Crystal & System & Functional & Remark & Computed band-gap change ΔE$_g$ for jellium hole doping of the pure host to the same carrier concentration [eV] & Optical gap widening in a charged cell of the undoped host with as many holes and a uniform negative background [eV] & Optical effective mass of the undoped host with the same number of holes in a jellium background [m₀] & Unscreened plasma frequency ħω_p (undoped host, same hole density, compensating jellium) [eV] \\
\hline
heavily doped InSb (F-43m) with 3.12% substitution of Sb by Si ([Si] = 4.5×10²⁰ cm⁻³) & neutral dopants in a periodic supercell, lattice constants fixed at the undoped r2SCAN+rVV10 values, without SOC & r2SCAN & the same calculation in HSE06 missed its lab check & 0.004 & 0.407 & 0.377 & 1.28 \\